Simulation summary

At the r²SCAN level, the $\mathrm{H_{i}}$–$\mathrm{Zr_{Ga}}$ center in monoclinic Ga$_{2}$O$_{3}$ (charge state 0, at the Ga site coordinated by 6 O at 1.94–2.07 Å) shows a Bader charge of O (mean over 2 atoms 5.4 Å from the defect's centre) of -1.31 e. According to DD-r2SCAN, a vacancy of In next to interstitial H in InGaZnO4 (space group P2/m) (with its cations ordered, on the In site with 6 O neighbours at a mean 2.19 Å, net spin 2 μB at charge +2 and 1 μB at charge +1) (remark: the same atoms are lower as another defect; one vibration describes it poorly; from an extrapolated curve; such barriers missed their lab check, and real ones can be far lower) has a classical capture barrier from the configuration-coordinate curves (hole capture at charge +1) of 0.05 eV and a Marcus capture barrier (hole capture at charge +1) of 0.05 eV. According to HSE, N_O near the a-Al$_{2}$O$_{3}$/a-InGa$_{3}$Zn$_{2}$O$_{8}$ interface (a-Al$_{2}$O$_{3}$ side, 0.7 Å from interface 1, site with 3 Al nearest neighbors) (remark: one site in one model; a metastable level; a lower electronic state wasn't relaxed; includes a wider rearrangement of the stack; not converged with the cell's size; an unsure charge correction; its depth differs with its charge; this method missed its lab check; includes rebonding) has a mass-weighted displacement ΔQ between the charge states (+4/+3) of 25.1 amu^½ Å. At the r2SCAN+rVV10 level, lanthanum and hydrogen co-doped monoclinic HfO$_{2}$ (P21/c) with cation-site and anion-site dopant fractions of 6.25% and 3.12% respectively (no applied stress, one SQS realization with cell contents Hf$_{30}$La$_{2}$O$_{62}$H$_{2}$) (remark: not checked against measurements) shows an energy relative to the polar Pca21 phase of -15.1 meV per formula unit. At the r2SCAN ΔSCF on r2SCAN+rVV10 geometries level, a surface Ru atom (bonded to 2 H and 9 Ru; level with the adsorbate-free surface's top heavy atom) beside intact adsorbed CF2 on Ru(0001), with a full layer of H in fcc hollows (coverage 0.99 per nm²) (remark: its lab check passed, but had no case like this; at best metastable, as a reacted form is lower; a bond of the surface opens) shows a core-level Ru 3d5/2 binding energy (from the Fermi level, calibrated to one measured line) of 279.73 eV, a core-level Ru 3d5/2 binding-energy shift (relative to the substrate's own line) of -0.26 eV, an initial-state part of the Ru 3d5/2 shift (relative to the substrate's own line) of -0.16 eV and a final-state (screening) part of the Ru 3d5/2 shift (relative to the substrate's own line) of -0.10 eV. At the ωB97X-D3(BJ) level, the product complex of the gas-phase protolysis Ir(cod)Cp + N2H4 → Ir(NH2NH)(cod) + CpH (singlet; cod: 1,5-cyclooctadiene) shows a H-C distance (bond that the reaction forms) of 1.10 Å and a H-C Mayer bond order (bond that the reaction forms) of 0.92. According to LAK on r2SCAN geometries, an In atom (bonded to 5 O; 3.21 Å from the defect) at interstitial H (charge -1; as H on metal; nearest metals Zn at 1.6 Å, In at 1.9 Å, Zn at 2.2 Å, In at 3.2 Å and In at 3.2 Å) in amorphous ternary oxide containing indium and zinc in a mole ratio of 1 to 1 (remark: such values missed their lab check, which had only other elements; a learned potential made the glass; usually not the lowest form at this charge; the sign means little, as η is near 1) has a quadrupole coupling C_Q of ¹¹⁵In of -158 MHz. At the HSE level, B on Ga's site next to Mg on Ga's site in wurtzite GaN (space group P63mc) (charge 0, spin 1/2, about C1 symmetry, nucleus: Ga with 4 N at 1.92 to 1.94 Å, 1.93 Å from the atom with the most spin) shows a quadrupole coupling eQVzz/h of ⁶⁹Ga of 11.2 MHz, a field-gradient asymmetry η of 0.57, a net spin on the atom (in its Voronoi cell) of -0.004 electrons, a net s spin on the atom (in its PAW sphere) of -0.006 electrons, a net p spin on the atom (in its PAW sphere) of -0.011 electrons and a net d spin on the atom (in its PAW sphere) of 0.010 electrons. At the r²SCAN level, an O atom (bonded to 1 Ga and 3 Zn; 3.33 Å from the defect) at an O vacancy (charge 0; the missing O was bonded to 2 Ga and 1 Zn; nearest metals Ga at 1.5 Å, Ga at 1.7 Å, Zn at 2.0 Å, Zn at 3.5 Å and Ga at 3.6 Å) in amorphous In-Ga-Zn oxide (In:Ga:Zn = 1:1:2) (remark: not checked against measurements; a learned potential made the glass; with the core hole its sign may differ) shows an initial-state O 1s binding-energy shift (relative to its element's mean in the defect-free film) of 0.19 eV and an initial-state O 1s binding-energy shift (relative to the same atom without the defect) of -0.10 eV. According to LDA, the tetragonal (P42/nmc) phase of ZrO$_{2}$ with cation-site Al on 3.12% of cation sites and anion-site H on 1.56% of anion sites (no applied stress, one SQS realization with cell contents Zr$_{31}$AlO$_{63}$H) (remark: not checked against measurements) has a shortest edge of the pseudocubic cell of 5.023 Å, a middle edge of the pseudocubic cell of 5.023 Å and a longest edge of the pseudocubic cell of 5.092 Å. According to rev-vdW-DF2, the band of the C-C stretch of CH2 bonded to C and Ru (mixed with the umbrella of CH3 bonded to C; scissor of CH2 bonded to C and Ru; the higher in wavenumber of 2 such; one mode per cell) at the reacting site after the step Ru(dmbd)(CO)3 → Ru(dmbd)(CO)2* + CO (dmbd = 2,3-dimethylbutadiene) on hydroxylated α-Al$_{2}$O$_{3}$(0001) surface with 15.3 bridging OH groups per nm² (1.4 nm² surface cell) (remark: such values missed their lab check in r2SCAN+rVV10; the product may have lower forms) has a harmonic wavenumber of 1313 cm-1. According to rev-vdW-DF2 with HSE06 band edges, the $\mathrm{N_{Sb}}$ defect in cubic Al$_{4}$Sb$_{3}$As (space group P$\bar{4}$3m, No. 215) (chemically ordered alloy, elemental reservoirs (Δμ$_{i}$ = 0 for all species)) (remark: not checked against measurements) has a formation energy with Fermi level in mid gap of -0.48 eV and a most stable charge with Fermi level in mid gap of 0.00 e. At the binary-encounter-Bethe (BEB) theory on G0W0 levels//ωB97X-D3(BJ) level, gaseous AsMe2(OiPr) (name: isopropoxydimethylarsine) (remark: not checked against measurements) shows a total electron-impact ionization cross section at 10 eV of 0.232 Å², a total electron-impact ionization cross section at 12 eV of 0.931 Å², a total electron-impact ionization cross section at 15 eV of 2.93 Å², a total electron-impact ionization cross section at 20 eV of 7.76 Å², a total electron-impact ionization cross section at 30 eV of 14.7 Å² and a total electron-impact ionization cross section at 50 eV of 20.1 Å². At the r²SCAN level, Si on Ga's site with added H near the interface of Si3N4 on the polar faces of GaN (in the GaN, 0.8 Å away from interface 1 with Si$_{3}$N$_{4}$, gallium face (0001)) (remark: one site in one model; shallow levels aren't counted; its depth differs with its charge) shows a stable charge with the Fermi level at the VBM of GaN of 2 e and a stable charge with the Fermi level at the CBM of GaN of 0.00 e. At the r2SCAN+rVV10 level, the band of the O-H stretch of OH bonded to Hf and two Zr (one mode per cell) at the reacting site before the step O-H* + O-HfCl3* → (O)2HfCl2* + HCl (earlier: HfCl4 binds at O-H and loses Cl as HCl) on hydroxylated m-ZrO$_{2}$($\bar{1}$11) surface at a bridging OH coverage of 4.5 nm⁻² (1.3 nm² surface cell) (remark: not checked against measurements) shows an infrared intensity (per cell, field normal to the surface) of 9.7 km/mol. According to PBE0-D3(BJ)/SMD//B3LYP-D4, the aqueous oxidation of the Si-Si bond of Si(SiH3)(OH)2-SiH3 (a cluster model of silicon) by Br2 (3 further explicit waters, etchant at 1 mol/L, one-step oxidation) (remark: this method missed its lab check; the change with temperature is unreliable) has a log10 of the Eyring rate per bond in s⁻¹ (80 °C, 1 mol/L of etchant) of 4.6. At the DD-PBE0 on HSE06 geometries level, the $\mathrm{Mn_{Hf}}$ defect in HfZrO$_{4}$ (space group Pc, No. 7) (polar orthorhombic phase, Hf and Zr in alternate (001) planes, charge 0, spin 3/2, about C1 symmetry, nucleus: O with 1 Mn at 1.90 Å, 1 Hf at 2.07 Å and 1 Zr at 2.21 Å, 1.9 Å from the atom with the most spin) shows an isotropic ¹⁷O hyperfine coupling a of 1.08 MHz, an axial ¹⁷O hyperfine coupling b (A∥ = a + 2b) of 4.29 MHz, a quadrupole coupling eQVzz/h of ¹⁷O of -5.00 MHz and a net spin on the atom (in its Voronoi cell) of -0.019 electrons. At the RPBE//r2SCAN+rVV10 level, the etch step (*O)3Si(NH2) + H2O(g) → (*O)2Si(NH2)(OH) + *OH (H2O breaking the Si-O back bond) on (101)-oriented α-cristobalite SiO$_{2}$ with 4.9 single surface silanol groups per square nanometer (cell area 1.63 nm²) (remark: r2SCAN+rVV10 missed its lab check on barriers) shows an activation barrier (from the adsorbed state) of 1.93 eV. According to RPBE, trigonal Pd$_{2}$Al$_{3}$ (space group P$\bar{3}$m1, No. 164) (D5₁₃ structure, uniaxial tension along [2$\bar{1}$$\bar{1}$0], all other stress components relaxed) (remark: not checked against measurements; in r2SCAN an instability sets in before the peak) has an engineering tensile strain at the peak stress of 20 %. At the HSE level, Y on Al's site next to interstitial N in wurtzite AlN (space group P63mc) (charge +1, spin 1, about C1 symmetry, nucleus: N with 1 N at 1.25 Å, 2 Al at 1.81 to 2.30 Å and 1 Y at 2.31 Å, part of the defect and with the most spin) shows a principal ¹⁴N hyperfine value (smallest in size) of -10.8 MHz, a principal ¹⁴N hyperfine value (middle in size) of 22.9 MHz, a principal ¹⁴N hyperfine value (largest in size) of 34.1 MHz and a core-polarization part of the isotropic ¹⁴N hyperfine coupling of -25.2 MHz. At the ωB97X-D3(BJ) level, the homogeneous gas reaction in which WCl$_{5}$ and Ga(CH$_{3}$)$_{3}$ swap ligands to yield W(CH$_{3}$)Cl$_{4}$ and Ga(CH$_{3}$)$_{2}$Cl shows a W-Cl distance (reacting bond in the first reactant) of 2.30 Å, a W-Cl Mayer bond order (reacting bond in the first reactant) of 1.10, a Hirshfeld charge on the W in the first reactant of 0.51 e, a Ga-C distance (reacting bond in the second reactant) of 1.97 Å, a Ga-C Mayer bond order (reacting bond in the second reactant) of 1.03 and a Hirshfeld charge on the Ga in the second reactant of 0.52 e. At the ωB97X-D3(BJ) level, the transition state of the gas-phase protolysis MoO2(acac)2 + HCOOH → MoO2(HCOO)(acac) + Hacac (singlet path; Hacac: acetylacetone (enol), acac: acetylacetonate) shows a Mo-O distance (breaking bond) of 2.01 Å, a Mo-O Mayer bond order (breaking bond) of 0.58, a H-O distance (breaking bond) of 1.23 Å, a H-O Mayer bond order (breaking bond) of 0.49, a Mo-O distance (forming bond) of 2.20 Å and a Mo-O Mayer bond order (forming bond) of 0.35. At the r²SCAN level, an O atom (bonded to 3 Ga; 2.53 Å from the defect) at an O vacancy holding two H (charge +2; as one H on metal and a hydroxyl; the missing O was bonded to 2 Ga and 1 Zn; nearest metals Ga at 1.9 Å, Ga at 2.2 Å, Zn at 2.6 Å, Ga at 3.0 Å and Ga at 3.6 Å) in amorphous InGaZnO_x (In/Ga/Zn molar ratio 1/4/1) (remark: such values missed their lab check; a learned potential made the glass) shows a quadrupole coupling C_Q of ¹⁷O of 6.00 MHz and a field-gradient asymmetry η of 0.17. According to DD-PBE0 on r2SCAN geometries, an extra Co atom in amorphous SiOₓ with x = 1.75 (mean over cells' lowest sites) (remark: not checked against measurements; the glass is a bond-switching model; charge or spin leaves the guest in some cells; this method may prefer other sites) has a transition level above valence band (+3/+2) of 0.23 eV. At the HSE06-D3(BJ)//r2SCAN+rVV10 level, the ligand transfer F* + AlCl(CH3)2 → CH3* + AlFCl(CH3), which hands CH3 to a top Mg atom (originally bonded to 5 F) on MgF2(110) (1.58 nm² cell) (remark: r2SCAN+rVV10 missed its lab check on barriers; a higher saddle may lie on the way; a lower path may exist; the barrier may be largely the molecule's release from another site; the product has a lower form; the saddle may be that of another motion) shows an overall barrier (largest rise from any state to a later one, desorption included) of 3.99 eV. At the LAK on r2SCAN geometries level, an O atom (bonded to 3 In; 2.98 Å from the defect) at an O vacancy holding one H (charge +1; as H on metal; the missing O was bonded to 2 In and 2 Zn; nearest metals Zn at 1.9 Å, In at 2.2 Å, In at 2.3 Å, Zn at 2.7 Å and In at 3.8 Å) in amorphous In-Zn oxide (In:Zn = 5:1) (remark: such values missed their lab check; a learned potential made the glass) shows a quadrupole coupling C_Q of ¹⁷O of 4.74 MHz. According to LAK on r2SCAN geometries, an In atom (neighbours O at 2.11, 2.18, 2.21, 2.21, 2.22 and 2.53 Å; nearest metal Zn at 2.91 Å; 3.64 Å from the defect) at an O vacancy with one H 3.6 Å away (charge 0; as H on metal; the missing O was bonded to 2 In and 2 Zn; the metals nearest to the vacant site are In at 1.9 Å, In at 2.2 Å, Zn at 2.3 Å, Zn at 2.5 Å and In at 3.5 Å) in amorphous InGaZnO_x (In/Ga/Zn molar ratio 1/1/4) (remark: a learned potential made the glass; it may ionize in a larger cell; this form is never the stable one in HSE06) has a net s spin on the atom (in its PAW sphere) of 0.001 electrons, a net p spin on the atom (in its PAW sphere) of 0.001 electrons and a net d spin on the atom (in its PAW sphere) of 0.000 electrons. At the r²SCAN level, Se on Si's site next to Te on Si's site in diamond cubic Si (space group Fd-3m) (charge +2) (remark: such values missed their lab check; one k-point can split like atoms by about 0.3 eV; the frozen core may make Si's shifts 10 to 20% too large) shows an initial-state Si 2p binding-energy shift from the perfect crystal (mean over 3 atoms 2.8 Å from the defect's centre) of 1.29 eV, an initial-state Si 2p binding-energy shift from the perfect crystal (mean over 3 atoms 3.7 Å from the defect's centre) of 1.09 eV, an initial-state Si 2p binding-energy shift from the perfect crystal (mean over 3 atoms 3.9 Å from the defect's centre) of 0.64 eV, an initial-state Si 2p binding-energy shift from the perfect crystal (mean over 3 atoms 4.3 Å from the defect's centre) of 0.47 eV and an initial-state Si 2p binding-energy shift from the perfect crystal (mean over 3 atoms 4.9 Å from the defect's centre) of 0.45 eV. According to HSE, the $\mathrm{As_{In}}$ defect in InP (charge +1, spin 1/2, about Td symmetry, nucleus: In with 4 P at 2.56 Å, 4.97 Å from the atom with the most spin, mean of 12 alike) has a net spin on the atom (in its Voronoi cell) of 0.000 electrons. At the optB86b-vdW level, a 5-layer stack of MoSe2 in AbA BcB AbA BcB AbA stacking (sites lettered from the bottom, anions in capitals) (remark: not checked against measurements; sensitive to the choice of valence shells) shows an interlayer binding energy (per interface) of 24.97 meV/Å². According to r2SCAN+rVV10, one fluorine atom on suspended monolayer 1H-WSe$_{2}$ with a single top-side selenium vacancy (remark: bonds of the sheet break open; the atom probably desorbs more easily than it passes) has a zero-point correction to the barrier to pass through the sheet from where it lands (from above) of -0.01 eV. At the HSE06-D3(BJ)//r2SCAN+rVV10 with a CCSD(T) cluster correction level, the reaction N-H* + GeH4 → N-GeH3* + H2 (first ligand exchange) on β-phase Si$_{3}$N$_{4}$(0001) at coverages of 6.0 NH$_{2}$ nm⁻² and 6.0 NH nm⁻² (cell area 1.50 nm²) (remark: r2SCAN+rVV10 missed its lab check on barriers) shows an activation barrier (from the adsorbed state) of 2.07 eV, a transition-state energy (relative to the separated reactants) of 1.80 eV, a reverse barrier (from the adsorbed products) of 1.97 eV and an overall barrier (largest rise from any state to a later one, desorption included) of 2.07 eV.